compound	symmetry	case	method	remark	base-10 logarithm of the mass-action constant for pair formation at 100 °C (dilute solution, concentrations per host atom)	base-10 logarithm of the mass-action constant for pair formation at 400 °C (dilute solution, concentrations per host atom)
copper (Cu)	Fm-3m, cubic	Cl_Cu–P_Cu defect pair, 108-site supercell	RPBE on rescaled r2SCAN geometries	not checked against measurements; the two sharing one site, which wasn't tried, may be lower; only an order of magnitude, with no vibrational entropy	3.6	2.5